Relaxed structures from a DFT study of amorphous Ni72Al18N10; melt-quenched, begun with parallel moments

They can include metastable forms, forms that only their symmetry keeps from distorting, and reference structures, such as a clean host or a free molecule. Many lattices were held, and may come from another functional. Learned potentials proposed many of the starting structures, and made any amorphous part.

A cell of the glass (25 Al, 14 N and 101 Ni atoms), relaxed in PBEsol with its volume free:
140
Lattice="11.4765 0 0 0 11.4765 0 0 0 11.4765" pbc="T T T"
Al 1.627 8.863 0.004
Ni 3.658 7.468 0.065
Al 2.872 0.197 0.237
Ni 5.526 2.683 0.218
Ni 4.111 5.012 0.252
Ni 0.425 11.068 0.28
Ni 6.824 11.13 0.342
Ni 7.788 1.855 0.586
Al 0.602 3.391 0.57
Ni 0.2 7.018 0.825
Ni 3.083 2.685 0.855
Ni 9.421 3.52 1.02
Al 7.052 4.38 1
N 5.086 6.45 0.959
Al 10.17 1.212 1.079
Ni 9.202 8.037 1.215
Ni 4.119 9.762 1.181
Ni 6.858 6.903 1.394
Ni 9.065 10.58 1.541
Ni 4.853 0.815 1.605
Al 2.295 5.717 1.642
Ni 1.272 1.378 1.778
Al 9.174 5.798 1.76
Al 11.265 9.185 1.79
Al 6.897 9.426 2.093
Ni 11.453 5.017 2.154
Ni 2.228 8.089 2.159
Ni 1.967 10.565 2.168
Ni 5.259 5.104 2.378
Ni 4.668 7.565 2.384
Ni 7.264 0.466 2.469
Ni 6.316 2.677 2.519
N 3.862 10.981 2.575
Ni 10.96 2.7 2.765
Ni 1.875 3.556 2.777
Ni 11.291 11.289 2.842
Al 8.526 2.679 3.13
Al 4.132 2.939 3.088
Ni 10.594 7.091 3.113
Ni 7.478 4.917 3.3
Ni 7.925 7.679 3.413
Ni 9.68 9.347 3.516
Ni 9.307 0.576 3.634
Ni 3.165 0.871 3.606
Ni 1.39 6.506 3.711
Ni 3.455 9.531 3.729
Ni 5.37 11.128 3.675
Ni 9.741 4.574 3.806
Ni 3.421 5.147 3.825
Ni 0.586 9.014 3.959
N 2.177 8.169 4.123
Ni 5.747 8.781 4.2
Al 1.041 1.905 4.388
Al 5.942 6.423 4.374
N 9.531 7.693 4.447
Ni 7.766 10.371 4.353
Ni 0.442 4.345 4.47
Ni 7.008 1.319 4.663
Ni 5.785 3.79 4.717
Ni 1.473 11.064 4.677
Ni 3.665 7.347 4.777
Ni 10.236 2.482 5.048
Ni 8.661 6.209 5.093
Al 10.63 10.767 5.187
Ni 3.066 3.328 5.335
Ni 4.794 1.321 5.424
Ni 8.163 3.476 5.468
Ni 11.066 6.845 5.543
Ni 2.042 5.601 5.828
Ni 7.212 7.998 5.927
Ni 9.474 8.755 5.912
Al 6.088 10.533 5.878
Ni 4.449 5.428 5.971
Ni 1.715 8.292 5.99
Al 3.513 10.585 5.951
Ni 8.859 0.751 6.05
N 0.285 5.207 6.111
Ni 2.433 1.179 6.242
N 6.669 3.717 6.389
Ni 10.001 4.739 6.366
Ni 0.012 1.088 6.548
Ni 6.934 5.491 6.516
Ni 4.949 8.317 6.594
Ni 0.703 3.482 6.703
Ni 1.191 10.58 6.973
N 3.368 2.601 7.068
Ni 5.121 3.266 7.134
Ni 7.965 10.095 7.157
Ni 6.661 0.926 7.264
Al 3.108 6.858 7.415
Ni 8.882 6.852 7.49
Ni 10.284 10.536 7.498
Ni 9.856 2.616 7.567
Al 10.978 8.156 7.631
Ni 3.035 4.354 7.805
N 1.228 8.903 7.78
Ni 4.296 1.103 7.87
Ni 0.508 5.871 7.853
Ni 3.017 9.281 7.855
N 0.146 2.269 8.001
Ni 7.516 3.261 7.974
Ni 5.193 5.891 8.09
Ni 5.149 10.234 8.101
Al 8.773 0.658 8.414
Ni 1.979 2.22 8.382
Al 6.817 8.098 8.354
N 5.757 0.376 8.832
Al 9.398 4.711 8.792
Ni 7.285 5.698 8.906
Al 2.46 11.468 8.927
Ni 9.047 8.92 9.009
Ni 11.17 0.807 9.076
Ni 4.551 7.95 9.075
Ni 1.765 7.781 9.295
Ni 0.638 9.95 9.314
N 11.094 5.286 9.437
Ni 7.14 10.607 9.405
Ni 0.106 3.452 9.45
Ni 5.297 4.045 9.593
Ni 3.4 5.946 9.614
Ni 10.517 7.052 9.734
Al 6.722 1.786 9.841
Ni 3.73 1.827 10.079
Ni 9.369 2.322 10.13
Ni 2.397 3.823 10.228
Ni 3.347 9.653 10.21
N 10.866 10.935 10.279
Ni 7.723 3.938 10.397
Al 1.21 5.83 10.463
Ni 4.96 11.384 10.469
Ni 5.803 6.482 10.619
Ni 1.308 1.625 10.699
N 9.205 7.981 10.689
Ni 9.131 11.364 10.703
N 4.072 3.414 10.872
Ni 8.338 6.379 10.944
Al 5.591 9.016 10.916
Ni 10.539 9.223 11.002
Ni 10.508 5.053 11.221
Ni 7.862 9.127 11.165

A cell of the glass (25 Al, 14 N and 101 Ni atoms), relaxed in PBEsol with its volume free:
140
Lattice="11.4721 0 0 0 11.4721 0 0 0 11.4721" pbc="T T T"
Ni 1.809 8.234 0.005
Ni 1.186 4.99 0.056
N 10.807 0.253 0.313
Ni 5.645 7.296 0.433
Al 2.546 1.447 0.496
Ni 7.45 1.672 0.513
Ni 0.681 10.434 0.499
Ni 7.499 5.786 0.608
Ni 9.136 11.015 0.692
Ni 4.666 2.688 0.881
Al 9.956 5.168 0.942
Ni 7.685 8.501 0.892
Ni 10.11 8.974 0.925
Ni 0.507 2.755 1.02
Ni 3.95 8.905 0.985
N 2.288 9.747 1.022
Ni 0.004 6.997 1.119
Ni 6.859 10.863 1.282
Ni 4.858 5.07 1.401
Ni 6.792 3.669 1.569
Ni 2.689 3.71 1.686
Ni 9.405 2.956 1.792
Al 2.158 6.071 1.961
Al 4.592 10.989 1.973
Ni 10.789 0.821 2.09
Ni 9.217 7.124 2.297
Ni 5.959 8.886 2.318
Ni 5.938 1.402 2.41
Ni 4.216 7.131 2.41
Ni 2.039 8.492 2.4
N 10.718 8.244 2.491
Ni 2.146 10.991 2.505
N 11.037 2.736 2.626
Ni 6.503 6.496 2.636
Al 8.228 0.95 2.676
Ni 3.511 1.527 2.67
Ni 8.52 10 2.734
Ni 0.175 4.554 2.755
Ni 11.383 9.956 2.796
Ni 8.37 4.869 2.856
Ni 1.196 2.306 3.335
Ni 4.804 3.374 3.291
N 8.035 6.502 3.648
Ni 0.359 7.259 3.58
Ni 3.978 9.233 3.587
N 2.247 0.842 3.834
Ni 7.209 2.947 3.806
N 1.362 5.715 3.766
Ni 7.66 8.265 3.965
Ni 6.382 10.642 3.958
Ni 10.057 2.08 4.081
Ni 2.591 4.4 4.105
Al 4.846 5.549 4.1
Ni 10.006 8.702 4.22
Al 9.854 11.14 4.325
Ni 2.774 6.992 4.412
Al 1.542 9.446 4.547
Ni 0.705 0.225 4.621
Ni 9.576 6.22 4.611
Al 5.397 1.514 4.832
Ni 2.999 2.134 4.936
Ni 3.377 11.199 4.935
N 4.854 10.044 5.003
Ni 7.766 0.925 5.103
Ni 8.859 3.994 5.081
Ni 7.035 6.268 5.22
Ni 0.403 5.53 5.297
Al 5.964 8.469 5.495
Ni 8.275 9.914 5.678
N 9.894 2.675 5.815
Ni 3.643 8.843 5.969
Ni 11.025 10 6.05
Al 1.436 3.525 6.074
Ni 4.187 3.847 6.057
Al 6.671 4.133 6.077
Ni 1.091 7.777 6.1
Ni 10.323 0.954 6.342
N 10.31 5.944 6.269
Ni 4.534 6.446 6.263
N 2.823 7.158 6.349
Ni 9.971 7.815 6.416
Ni 5.66 10.908 6.473
Ni 1.495 1.153 6.636
Ni 10.673 4.027 6.764
Ni 1.943 10.287 6.939
Ni 3.855 1.037 6.993
Ni 8.503 2.547 6.996
Ni 6.079 2.102 7.137
Ni 8.711 5.552 7.139
Ni 7.644 7.925 7.097
Ni 2.392 5.607 7.321
Al 7.815 0.275 7.393
N 4.37 2.703 7.524
Ni 11.353 6.284 7.738
Ni 6.339 6.043 7.753
Ni 5.228 8.289 7.85
Ni 2.644 3.049 8.02
Ni 2.61 8.046 8.006
Al 0.111 8.726 8.039
Ni 9.334 9.899 7.975
Ni 0.154 11.204 8.102
Al 0.243 2.15 8.315
Al 3.957 10.252 8.353
Ni 7.166 3.988 8.471
Ni 4.816 4.149 8.535
Ni 6.778 9.904 8.59
Ni 0.768 4.403 8.726
N 8.088 8.652 8.696
Ni 9.72 0.901 8.77
Ni 9.558 3.659 8.827
Ni 9.48 7.482 8.812
Ni 5.685 0.511 8.884
Ni 2.328 0.598 8.965
Al 4.262 6.43 8.953
Ni 7.776 1.982 9.292
Ni 1.576 9.743 9.537
Al 8.237 5.62 9.659
Al 1.565 6.589 9.682
Ni 6.82 7.622 9.716
N 4.044 0.286 9.829
Ni 4.067 2.142 9.809
Ni 10.731 5.75 10.07
Ni 3.835 8.475 10.054
Al 10.579 10.46 10.097
Ni 1.79 2.902 10.262
Ni 5.82 5.43 10.408
Ni 11.227 8.161 10.376
Ni 8.565 9.306 10.357
Al 7.622 11.449 10.352
Ni 0.496 0.95 10.494
Al 6.124 3.085 10.539
Al 10.968 3.453 10.581
Al 3.574 4.303 10.804
Al 5.803 9.54 10.987
Ni 9.658 1.588 11.073
Ni 8.458 3.7 11.085
Ni 3.155 10.728 11.099
Ni 9.23 7.122 11.233
Ni 5.29 0.569 11.298
Ni 3.456 6.511 11.408

A cell of the glass (25 Al, 14 N and 101 Ni atoms), relaxed in PBEsol with its volume free:
140
Lattice="11.48 0 0 0 11.48 0 0 0 11.48" pbc="T T T"
Al 4.112 5.916 0.183
Al 8.296 5.88 0.511
Ni 0.23 6.572 0.451
Ni 6.754 0.999 0.64
Ni 3.09 3.377 0.572
Al 9.958 8.063 0.575
Ni 8.381 2.914 0.667
Ni 9.155 0.457 0.853
Ni 10.208 4.532 0.897
Al 2.201 7.959 0.94
Ni 2.55 10.238 0.945
N 6.507 8.784 1.146
Ni 4.667 8.943 1.071
N 0.54 4.87 1.221
Ni 5.963 6.882 1.217
Al 0.105 0.066 1.32
Ni 4.703 11.443 1.357
Al 5.11 2.544 1.516
Ni 2.209 5.566 1.492
Ni 2.552 1.181 1.589
Ni 6.7 4.44 1.633
Ni 10.57 2.222 1.709
Ni 9.242 9.859 1.806
N 8.815 1.76 2.078
Ni 1.266 3.367 2.143
Ni 0.213 9.124 2.078
Ni 4.413 4.738 2.338
Ni 7.757 7.98 2.321
Ni 6.722 10.265 2.35
N 3.2 11.057 2.415
Ni 3.863 6.997 2.541
N 9.788 4.392 2.866
Ni 11.38 5.415 2.899
Ni 6.138 1.031 3.021
Ni 8.746 5.906 3.01
Al 8.253 3.282 3.123
Ni 1.352 7.288 3.084
Ni 3.11 9.099 3.102
Ni 1.543 10.822 3.23
Ni 8.413 0.395 3.255
Ni 0.521 1.385 3.353
Ni 3.6 2.76 3.365
Al 6.245 6.025 3.41
Ni 10.215 7.855 3.39
Ni 5.483 8.519 3.505
Ni 10.522 10.773 3.526
N 1.878 2.487 3.71
Ni 5.928 3.52 3.832
Al 2.49 5.209 3.852
Al 4.317 11.085 3.931
N 8.439 7.609 4.003
Ni 8.368 9.463 4.133
Ni 0.474 9.003 4.51
Ni 10.068 1.737 4.665
Ni 10.019 4.61 4.707
Ni 0.806 3.51 4.776
Ni 6.442 10.732 4.804
Ni 4.46 6.497 4.865
Ni 5.026 1.595 4.989
N 7.479 3.275 4.956
Ni 2.423 1.316 5.064
Ni 0.16 6.574 5.115
Al 7.438 1.388 5.238
Al 2.442 7.696 5.198
Ni 7.605 5.065 5.262
Ni 6.949 7.565 5.282
Al 0.323 11.404 5.318
Ni 4.064 4.044 5.373
Ni 9.249 6.788 5.431
Ni 2.466 10.043 5.356
Ni 9.099 11.275 5.578
N 10.638 3.178 5.686
Al 4.858 8.938 5.796
Ni 9.984 9.026 6.002
Ni 2.104 5.363 6.219
Ni 4.192 11.203 6.345
Ni 8.923 3.165 6.441
Ni 6.27 3.242 6.477
Ni 0.013 1.928 6.683
Al 5.869 5.72 6.739
Ni 7.4 9.725 6.718
N 0.576 6.155 6.831
Al 3.89 2.013 6.893
Ni 11.096 4.589 6.913
Al 0.714 9.165 6.915
Ni 1.851 0.07 7.135
Ni 6.19 0.647 7.15
Ni 3.772 6.89 7.143
N 9.171 10.285 7.099
Ni 1.94 3.127 7.153
Ni 10.616 7.01 7.539
Ni 8.293 7.597 7.451
Ni 10.762 11.242 7.455
Ni 5.929 7.9 7.642
Ni 4.189 4.244 7.73
Al 8.736 5.26 7.724
Ni 3.066 9.364 7.688
Ni 1.517 7.204 8.053
Ni 5.344 10.12 8.238
Al 7.659 2.282 8.284
Ni 8.314 11.367 8.302
Ni 9.964 1.824 8.492
Ni 9.845 9.19 8.493
Ni 3.703 0.441 8.697
Ni 5.258 2.306 8.725
Ni 6.508 4.379 8.688
Ni 2.164 4.885 8.797
N 3.046 6.491 8.792
Ni 0.885 1.206 8.885
Ni 0.268 3.409 8.908
Ni 0.847 10.238 8.997
Ni 4.754 6.126 9.231
Ni 7.131 6.602 9.243
Al 7.398 9.184 9.219
N 4.058 9.297 9.275
Al 2.646 2.649 9.538
Al 11.114 5.583 9.586
Ni 6.296 0.398 9.652
Ni 9.302 7.064 9.794
Ni 0.082 7.984 9.815
N 10.783 9.814 9.957
Ni 8.608 4.427 10.089
Ni 5.287 8.254 10.123
Ni 4.455 3.964 10.222
Ni 2.546 9.014 10.22
Ni 8.434 1.203 10.273
Ni 10.798 0.236 10.382
Ni 2.158 6.616 10.4
Al 2.162 0.123 10.595
Ni 4.408 10.547 10.573
Al 10.32 2.725 10.693
Al 6.565 2.886 10.682
Ni 9.102 10.047 10.745
Ni 4.395 1.502 10.909
Ni 6.29 5.291 10.913
Ni 1.07 4.364 11.026
Ni 7.62 8.035 11.318
Ni 0.995 2.016 11.402
Ni 0.458 9.689 11.36
Ni 6.685 10.236 11.421
